Simulation summary

ordered HgS₀.₇₅Te₀.₂₅ (space group P4̄m2, No. 115) (P-4m2 order) was studied in DFT-LDA, where its theoretical band gap equals 0.0 eV. Within HSE06@PBE, PbSnSi₂O₈ (space group Imm2, No. 44) (at 5 GPa) is found to have a theoretical band gap of 3.3 eV.